First-principles data

## Zr2NbGa2 (P4/mbm)
r2SCAN results
density: 7.28 g/cm³
energy above competing phases: 50 meV/atom
cohesive energy: 5.25 eV/atom
states at Fermi level: 0.73 per eV per atom

## YMgRh4 (P6_3mc)
PBEsol results
density: 8.86 g/cm³
states at Fermi level: 0.55 per eV per atom

## Cu3AuB4Se8 (P-4)
r2SCAN results
density: 6.32 g/cm³
energy above competing phases: 100 meV/atom
cohesive energy: 3.87 eV/atom

## KNa(CN)2 (R-3m)
r²SCAN+rVV10 results
density: 1.67 g/cm³
energy above competing phases: 206 meV/atom
cohesive energy: 4.82 eV/atom

## Tl2TiF6 (P-3m1)
r2SCAN results
density: 6.53 g/cm³
energy above competing phases: -41 meV/atom
cohesive energy: 4.57 eV/atom

## GeTeS (I2_12_12_1)
r²SCAN+rVV10 results
density: 4.41 g/cm³
energy above competing phases: 36 meV/atom
cohesive energy: 3.40 eV/atom
measured: GeTeS (β): density = 4.7 g/cm³ (phase obtained by shock compression)

## SrCaPb (Pnma)
HSE06 results
density: 5.25 g/cm³
energy above competing phases: 87 meV/atom

## Ca5Sn2As6 (Pbam), no spin
r2SCAN results
density: 4.40 g/cm³
cohesive energy: 3.66 eV/atom

## δ-TaNi3
r2SCAN results
density: 12.36 g/cm³
cohesive energy: 5.82 eV/atom
states at Fermi level: 0.59 per eV per atom

## NaAgIn4Pb (P4/mmm)
r²SCAN+rVV10 results
density: 7.55 g/cm³
energy above competing phases: 64 meV/atom
cohesive energy: 2.63 eV/atom
states at Fermi level: 0.36 per eV per atom

## Tl3OBr (P6_3/mmc)
r²SCAN+rVV10 results
density: 8.88 g/cm³
energy above competing phases: 9 meV/atom
cohesive energy: 3.06 eV/atom

## KZnVO4 (Cc)
r2SCAN results
density: 3.21 g/cm³
energy above competing phases: 7 meV/atom
cohesive energy: 4.92 eV/atom

## Ta2WH2 (I4/mmm)
r2SCAN results
density: 15.82 g/cm³
energy above competing phases: 25 meV/atom
states at Fermi level: 0.19 per eV per atom

## TlSe-type In0.5Ga0.5Te
r²SCAN+rVV10 results
density: 6.12 g/cm³
energy above competing phases: 79 meV/atom
cohesive energy: 3.02 eV/atom
states at Fermi level: 0.05 per eV per atom

## KMn2SbSe (Cmcm)
r²SCAN+rVV10 results
density: 4.40 g/cm³
energy above competing phases: -21 meV/atom
cohesive energy: 3.43 eV/atom

## GeH3Cl (Cmc2_1)
r²SCAN+D4 results
density: 2.29 g/cm³
energy above competing phases: 43 meV/atom

## La4OTe4 (P-43m)
r²SCAN+rVV10 results
density: 6.55 g/cm³
energy above competing phases: 61 meV/atom
cohesive energy: 5.52 eV/atom
states at Fermi level: 0.41 per eV per atom

## ScSn (I4_1/amd)
r2SCAN results
density: 5.72 g/cm³
energy above competing phases: 50 meV/atom
cohesive energy: 4.29 eV/atom
states at Fermi level: 0.84 per eV per atom

## Li6Zr4S11 (C2/m)
r2SCAN results
density: 3.15 g/cm³
energy above competing phases: 34 meV/atom
cohesive energy: 4.79 eV/atom

## BaN2 (P3121)
rev-vdW-DF2 results
density: 5.05 g/cm³
states at Fermi level: 0.51 per eV per atom

## BaMgSbAs (Imm2)
r²SCAN+rVV10 results
density: 5.09 g/cm³
cohesive energy: 3.53 eV/atom

## YSc (Fd-3m)
r²SCAN+rVV10 results
density: 3.88 g/cm³
cohesive energy: 4.15 eV/atom

## HfZrSe2S4 (Pm)
r²SCAN+D4 results
density: 5.28 g/cm³
energy above competing phases: 20 meV/atom

## LiCaAlH6 (P312)
r2SCAN results
density: 1.43 g/cm³
energy above competing phases: 10 meV/atom
cohesive energy: 2.75 eV/atom